DFT results

In(SH)Se [No. 36] / r2SCAN+rVV10 / unsigned quadrupole coupling constant (QCC) of H 0.131 MHz / max. NQR freq. (H) 0.099 MHz / zz component of the Se electric-field-gradient tensor in its principal axis system -8.46 ×10²¹ V/m² / quadrupole asymmetry parameter for selenium 0.90 / zz component of the S electric-field-gradient tensor in its principal axis system 10.1 ×10²¹ V/m² / quadrupole asymmetry parameter for sulfur 0.60
Al2CrS4 [No. 2] / r2SCAN / unsigned quadrupole coupling constant (QCC) of Cr 12.0 MHz / max. NQR freq. (Cr) 6.04 MHz
La2Pd4AlSn [No. 164] / r2SCAN / unsigned quadrupole coupling constant (QCC) of Al 13.0 MHz / max. NQR freq. (Al) 3.89 MHz / zz component of the Sn electric-field-gradient tensor in its principal axis system 7.28 ×10²¹ V/m² / quadrupole asymmetry parameter for tin 0.00
CsAlThTe4 [No. 11] / r2SCAN+rVV10 / unsigned quadrupole coupling constant (QCC) of Al 3.01 MHz / max. NQR freq. (Al) 0.814 MHz / zz component of the Th electric-field-gradient tensor in its principal axis system -28.2 ×10²¹ V/m² / quadrupole asymmetry parameter for thorium 0.82 / unsigned quadrupole coupling constant (QCC) of Th 2121 MHz / max. NQR freq. (Th) 578 MHz
VHSe [P21/m] / r2SCAN+rVV10 / unsigned quadrupole coupling constant (QCC) of H 0.034 MHz / max. NQR freq. (H) 0.027 MHz / zz component of the Se electric-field-gradient tensor in its principal axis system 13.0 ×10²¹ V/m² / quadrupole asymmetry parameter for selenium 0.92
C13H19ClGeN2 [No. 2] / r2SCAN+rVV10 / unsigned quadrupole coupling constant (QCC) of Cl 25.5 MHz / max. NQR freq. (Cl) 12.8 MHz
SrPdZn3 [No. 63] / r2SCAN / unsigned quadrupole coupling constant (QCC) of Pd 77.7 MHz / max. NQR freq. (Pd) 22.8 MHz
KNa2ZnF5 [Immm] / r2SCAN / unsigned quadrupole coupling constant (QCC) of Na 2.23 MHz / max. NQR freq. (Na) 1.23 MHz / zz component of the Zn electric-field-gradient tensor in its principal axis system -1.00 ×10²¹ V/m² / quadrupole asymmetry parameter for zinc 0.72 / unsigned quadrupole coupling constant (QCC) of Zn 2.94 MHz / max. NQR freq. (Zn) 0.814 MHz
BaLaRu2Ge2 [No. 99] / r2SCAN / unsigned quadrupole coupling constant (QCC) of La 20.9 MHz / max. NQR freq. (La) 4.49 MHz / zz component of the Ru electric-field-gradient tensor in its principal axis system 6.01 ×10²¹ V/m² / quadrupole asymmetry parameter for ruthenium 0.30 / unsigned quadrupole coupling constant (QCC) of Ru 66.9 MHz / max. NQR freq. (Ru) 19.7 MHz
Sr2LaGe6 [No. 191] / r2SCAN / unsigned quadrupole coupling constant (QCC) of La 4.21 MHz / max. NQR freq. (La) 0.902 MHz / zz component of the Ge electric-field-gradient tensor in its principal axis system -7.98 ×10²¹ V/m² / quadrupole asymmetry parameter for germanium 0.03 / unsigned quadrupole coupling constant (QCC) of Ge 37.8 MHz / max. NQR freq. (Ge) 6.31 MHz
ordered MgHf0.5Zr4.5 [No. 123] / r2SCAN / unsigned quadrupole coupling constant (QCC) of Hf 590 MHz / max. NQR freq. (Hf) 126 MHz
Ti2GeC MAX phase [P63/mmc] / r2SCAN / unsigned quadrupole coupling constant (QCC) of Ge 102 MHz / max. NQR freq. (Ge) 17.0 MHz / zz component of the C electric-field-gradient tensor in its principal axis system 0.15 ×10²¹ V/m² / quadrupole asymmetry parameter for carbon 0.00
Ba2Zn3InGa4 [P-4m2] / r2SCAN / unsigned quadrupole coupling constant (QCC) of In 148 MHz / max. NQR freq. (In) 24.7 MHz
MgPdPt3 [No. 11] / r2SCAN / unsigned quadrupole coupling constant (QCC) of Pd 47.7 MHz / max. NQR freq. (Pd) 13.9 MHz
Ta3VMo [C2/m] / r2SCAN / unsigned quadrupole coupling constant (QCC) of Mo 0.279 MHz / max. NQR freq. (Mo) 0.082 MHz
Ca2CuO2Br [No. 166] / r2SCAN / unsigned quadrupole coupling constant (QCC) of Cu 52.5 MHz / max. NQR freq. (Cu) 26.3 MHz / zz component of the O electric-field-gradient tensor in its principal axis system 5.21 ×10²¹ V/m² / quadrupole asymmetry parameter for oxygen 0.00 / unsigned quadrupole coupling constant (QCC) of O 3.23 MHz / max. NQR freq. (O) 0.968 MHz